Simulation summary

Calculations on KInBr3 (P-3) with r2SCAN+rVV10 yield a mh* (ab plane) of 2.2 m_e and a c-axis hole effective mass of 10 m_e.

With r2SCAN meta-GGA, we obtain for intermetallic La2Cu7Al12 (P-3, #147) a real part of the dielectric function at 633 nm of -7.5 and an imaginary part of the dielectric function at 633 nm of 31.